Computed values

RPBE ΔSCF on r2SCAN+rVV10 geometries run on bare, distorted (100) surface of cubic TaN, surface Ta atom (bonded to 5 N, and to C of the adsorbate; 0.5 Å below the adsorbate-free surface's top heavy atom) beside intact adsorbed acetone, adsorbate coverage of 0.65 per nm² (remark: its lab check passed, but had no case like this; the thin slab distorts; the surface is metastable, as it has a lower form; the slab is probably too thin, so it may be 0.4 eV off; its calibration, in a metal, may not carry over) finished: Ta 4f7/2 BE (vs. EF, one-point calibration to experiment) = 23.42 eV
PBEsol ΔSCF on r2SCAN+rVV10 geometries run on bare Ta(110), surface Ta atom (bonded to 10 Ta, and to Cl of the adsorbate; level with the adsorbate-free surface's top heavy atom; one of 6 alike) beside intact adsorbed HfCl4, coverage 0.81 per nm² (remark: its lab check passed, but had no case like this; partly dissociated, with a bond stretched by over 18%) finished: Ta 4f7/2 BE (vs. EF, one-point calibration to experiment) = 22.09 eV, Ta 4f7/2 core-level shift with respect to the substrate line = 0.52 eV
HSE06 ΔSCF on r2SCAN+rVV10 geometries run on hydroxylated (001) face of anatase-phase TiO2 bearing 4.7 terminal OH groups per square nanometer, Ta atom (in C8H24N4Ta; bonded to 4 N, and to O of the surface) of the adsorbed product of the step O-H* + Ta(NMe2)5 → O-Ta(NMe2)4* + HNMe2, adsorbate coverage of 0.78 per nm² (remark: its lab check passed, but had no case like this; the real surface's full reconstruction is left out; its calibration, in a metal, may not carry over; the product may have lower forms; less sure for a transition metal in a compound) finished: Ta 4f7/2 BE (vs. E_vac of the adsorbate-free surface, one-point calibration to experiment) = 30.42 eV
r2SCAN ΔSCF on r2SCAN+rVV10 geometries run on hydroxylated cubic bixbyite In2O3(111) (3.4 bridging OH/nm²), Ta atom (in C8H24N4Ta; bonded to 4 N, and to O of the surface) of the adsorbed product of the step O-H* + Ta(NMe2)5 → O-Ta(NMe2)4* + HNMe2, adsorbate coverage of 0.56 per nm² (remark: its lab check passed, but had no case like this; its calibration, in a metal, may not carry over; the product may have lower forms; less sure for a transition metal in a compound) finished: Ta 4f7/2 BE (vs. E_vac of the adsorbate-free surface, one-point calibration to experiment) = 29.37 eV